Q: What does DFT-PBE give for InGa3O6 (space group Cm)?
A: The volume is 11.9 Å³/atom.

Task: estimate the DFT-PBEsol result for a film with its surfaces parallel to the (111) planes of Mo (molybdenum) (about 10 Å thick, with Ag for the outermost Mo).
Answer: density of states within about 0.2 eV of the Fermi level 0.921 states/eV per atom